Calculated properties

Task: estimate the r2SCAN meta-GGA result for an O atom (bonded to 4 In; 2.72 Å from the defect) at interstitial H (charge -1; as a hydroxyl; nearest metals In at 2.5 Å, In at 2.5 Å, In at 2.8 Å, In at 3.0 Å and In at 3.3 Å) in amorphous oxide of In and Ga in the atomic ratio 3:1 (remark: such values missed their lab check; a learned potential made the glass; it may ionize in a larger cell; metals trap two of the electrons, and in HSE06 such forms are almost never as stable as charge +1; includes a lasting rearrangement of the glass).
Answer: ¹⁷O quadrupolar coupling constant C_Q -1.89 MHz and quadrupole asymmetry parameter η 0.51

Task: estimate the LAK on r2SCAN geometries result for an O atom (neighbours Ga at 1.83 Å (which has 4 O), Ga at 1.85 Å (4 O), Zn at 2.14 Å (4 O); 3.19 Å from the defect) at an O vacancy (charge 0; the missing O was bonded to 1 In and 2 Zn; nearest metals Zn at 1.9 Å, Zn at 2.0 Å, Ga at 2.7 Å, In at 2.7 Å and Zn at 3.5 Å) in a-InGaZnO (In:Ga:Zn = 1:1:2) (remark: such values missed their lab check; a learned potential made the glass).
Answer: ¹⁷O quadrupolar coupling constant C_Q 5.10 MHz and quadrupole asymmetry parameter η 0.44